Compound  System  Theory  Remark  Result
beta-Si3N4  O–O defect pair (O_i–O_i), total magnetic moment 0 μB for q = -2 and 1 μB for q = -3, metastable configuration at q = -2  r2SCAN meta-GGA  one charge is never the lowest (negative U); the pair isn't bound at some charges  ΔQ (-2/-3) 3.88 amu^½ Å; ΔR_max between charge states -2 and -3 0.50 Å
bare Ta(110)  surface Ta atom (bonded to 10 Ta, and to 2 C and 2 O of the adsorbate; level with the adsorbate-free surface's top heavy atom) beside the adsorbed product of the step Mo(CO)6 → Mo(CO)5* + CO*, coverage 0.81 per nm²  r2SCAN ΔSCF on r2SCAN+rVV10 geometries  its lab check passed, but had no case like this; the product may have lower forms  Ta 4f7/2 binding energy (referenced to the Fermi level, calibrated to one measured line) 22.39 eV; ΔBE(Ta 4f7/2) vs. the substrate peak 0.82 eV; Ta 4f7/2 XPS shift due to initial-state effects, measured from the substrate's own peak 0.76 eV; Ta 4f7/2 final-state shift vs. the substrate line 0.06 eV
amorphous In-Ga-Zn oxide (In:Ga:Zn = 2:1:3)  In atom (bonded to 4 O and 1 H; to 5 O without the defect; 1.91 Å from the defect) at an O vacancy holding one H (charge +1; as H on metal; the missing O was bonded to 1 In and 2 Zn; nearest metals Zn at 1.8 Å, In at 2.0 Å, Zn at 2.6 Å, Zn at 3.4 Å and Zn at 3.4 Å)  r2SCAN meta-GGA  not checked against measurements; a learned potential made the glass; without the cell's charged background, about 0.2 eV higher per unit of positive charge; with the core hole its sign may differ  In 1s XPS binding energy shift (initial-state approximation) referenced to the mean of all In sites in the defect-free film 0.47 eV; In 1s binding energy shift without final-state effects, relative to the same atom in the absence of the defect 0.72 eV
amorphous InGaZnO4 generated with a cooling rate of 3 K/ps  O atom (bonded to 2 Ga and 2 Zn; 3.17 Å from the defect) at an O vacancy (charge +2; the missing O was bonded to 2 In and 1 Ga; nearest metals Ga at 2.3 Å, In at 2.5 Å, Zn at 2.6 Å, In at 2.9 Å and Zn at 3.2 Å)  LAK on r2SCAN geometries  such values missed their lab check; a learned potential made the glass; includes a lasting rearrangement of the glass  NQCC C_Q for ¹⁷O 3.04 MHz